DFT results

Calculations on Al5As2Sb3 [R3m, #160] with r2SCAN-L yield a conduction-band effective mass of 0.13 m_0.

With HISS, we obtain for InGa2N2As [P3m1] (+3.6% biaxial strain in the (10-10) plane, other dimensions held) a computed band gap E_g of 0.00 eV.

Calculations on BeZn3S4 [P-4m2, #115] with r2SCAN meta-GGA yield a computed band gap E_g of 3.23 eV.

With rVV10, we obtain for AuSbS3 [Cmc2_1, #36] (remark: doubtful: the gap is so narrow that the bands may be inverted) a conduction-band effective mass of 0.66 m_0.